Computed values

r2SCAN predicts that Fe3GaN4 [I-42m] has a magnetic moment of 0.00 μB per atom.
r2SCAN predicts that CaAgCuCl4 [Cm] has a magnetic moment of 0.00 μB per atom.
r2SCAN predicts that Sc6FeTe2 [P-62m] has a magnetic moment of 0.24 μB per atom.
r2SCAN gives Sc3Ag6LaKSbO12 [P312] a magnetic moment of 0.00 μB per atom.